First-principles data

We ran DFT (LDA) on CdMgSe2TeZn (Pm) (remark: doubtful: it includes the strain energy of another functional's geometry) and found that its E_mix (ref. MgCdZnTe3 and MgCdZnSe3, both R3m) is 12.04 meV per atom.